DFT results

r²SCAN+rVV10 predicts that a (103)-oriented defect chalcopyrite mercury thiogallate surface has a surface formation energy of 0.7 J/m².
HSE06 predicts that Mg6B14O30S (R3) has a calculated min. direct gap of 6.56 eV.
r2SCAN predicts that FeNi15Cu4 (P21/m) has a mass density of 9.19 g/cm³, an E_hull (compound itself excluded from the hull) of 44 meV per atom, a cohesive energy (E_coh) of 4.49 eV per atom and a DOS at EF of 0.95 per eV per atom.
r²SCANh gives Bi2Na3O6 (P2/c) a calculated band gap of 1.1 eV.
HSE06 gives CaScGaSiO6 (P21/c) a calculated band gap of 6.3 eV.
HSE06 with spin-orbit coupling where it matters, at 300 K gives Al2Te2Se (Cmc2_1) (carriers: electrons) an electron density-of-states effective mass (HSE06) of 0.74 m₀.
r2SCAN gives CaYCrNbO6 (Pc) a magnetic moment of 0.0 μB per atom.
r2SCAN predicts that the (01-12) surface of Li3LaSb2 (P-3m1) has a surface formation energy of 0.6 J/m².
r2SCAN predicts that Ga3InN4 (Pmc2_1) has a volume of 12 Å3/atom.
r²SCAN+rVV10 predicts that Ba2TiO4 (I4/mmm) has a Wulff-shape surface energy Σγ_hkl A_hkl/ΣA_hkl of 0.86 J/m², a dominant facet family's share of the equilibrium crystal shape (ECS) area of 45 %, a flatness of the equilibrium crystal shape of 1.63, an equilibrium crystal shape (ECS) elongation of 1, a sphericity of the equilibrium crystal shape of 0.85 and an energy of formation for a particle 5 nanometres in size of -3.235 eV per atom.
r2SCAN predicts that a (210)-oriented Bi2Sb2SiO8 surface (Pcca) has a surface formation energy of 0.5 J/m².
r2SCAN gives La3ScNi3Pt (Pmm2) a volume of 22 Å3/atom.
r²SCAN+rVV10 predicts that BeAl2O4 (beryllium aluminate) (Fd-3m) has a modulus of rigidity (G) of 169 GPa and an elastic modulus (E) of 407 GPa. In experiments on BeAl2O4 (chrysoberyl, Pnma), the shear modulus is 160 GPa (single crystal, 298 K, isotropic average). In experiments on BeAl2O4 (Pnma), the Young's modulus is 446 GPa.
derived from HSE06, and from the study of self-trapping (r²SCAN, with the carrier's self-interaction removed), with any spin-orbit correction predicts that BiAs3O9 (Cc) has a calculated bandgap with any SOC correction, minus the depth of the hole polaron level of 2.87 eV.
HSE06 gives Nb5HfSc6O24 (P-1) a calculated band gap of 1.6 eV.
r²SCAN+U+rVV10 predicts that MnSe2O7 (P-3) has a modulus of rigidity (G) of 31 GPa and an elastic modulus (E) of 72 GPa.
HSE06 gives B4As3P (Pmn2_1) a calculated min. direct gap of 1.79 eV and a calculated SOC-corrected band gap of 1.63 eV.
r2SCAN gives W2VTi (Fm-3m) a volume of 15 Å3/atom.
r2SCAN gives V5O9 (C2/m) a modulus of rigidity (G) of 52 GPa and an elastic modulus (E) of 128 GPa.
r2SCAN gives NaMgF3 (sodium magnesium fluoride) (Pm-3m) a calculated band gap of 7.1 eV.
r2SCAN gives a (120)-oriented Y2Ba2O5 surface (Pbam) (remark: may be polar) a surface formation energy of 1.2 J/m².
r2SCAN predicts that MgBi2O4 (C2/m) has a bulk modulus of 59 GPa.
r2SCAN predicts that the (201) surface of LaNi2Zn3 (Pnma) (no spin) has a surface formation energy of 1.1 J/m².
r²SCAN+rVV10 predicts that Nb4In3O8 (P-6m2) has a calculated band gap of 0.0 eV.